gaseous [Y(OEt)3]2 was studied in PBE0-D3(BJ), where its shortest Y-O distance, centre to ligand equals 2.025 angstrom, its longest yttrium-oxygen distance from centre to ligand equals 2.253 angstrom, its central Y atomic charge from intrinsic atomic orbitals equals 1.36 e, its net atomic charge of the central yttrium atom by Bader partitioning equals 2.24 e and its internuclear distance between the central atoms equals 3.517 angstrom.